Calculated properties

Within HSE, Na4Ti5O12 [P-3] is found to have a calculated E$_{gap}$ of 4.24 eV.
a (105)-oriented EuNi<sub>2</sub>Sb<sub>2</sub> surface [I4/mmm] was studied in r2SCAN+rVV10, where its surface energy γ equals 0.85 J m⁻².